compound, case, functional, remark, result
α-cristobalite SiO2(101) terminated by 4.9 non-geminal single silanol groups per nm², "reaction O-Hf(OEt)3* + H2O → O-Hf(OH)(OEt)2* + EtOH (co-reactant's ligand exchange; following O-H* + Hf(OEt)4 → O-Hf(OEt)3* + EtOH; the grafted Hf is bonded to one O and one OH of the surface), 1.63 nm² cell", ωB97M-V//r²SCAN+rVV10, not checked against measurements, "energy of adsorption before reaction, with negative values for bound states -0.86 eV; energy of the separated products relative to the separated reactants 0.54 eV; reaction energy at the most stable site found, from separated reactants to separated products 0.12 eV; E_rxn with the gaseous product still adsorbed, relative to the separated reactants -0.62 eV; desorption energy of the gas-phase product 1.16 eV"
chlorinated monoclinic HfO2(-111) surface at a Cl coverage of 9.2 nm⁻², "ligand transfer Cl* + HCOOH → HCOO* + HCl, which hands HCOO to a top Hf atom (originally bonded to 4 O and 3 Cl), 1.31 nm² cell", r²SCAN+rVV10, not checked against measurements; includes the strain of a crowded layer, energy of adsorption before the reaction step (negative if bound) -0.51 eV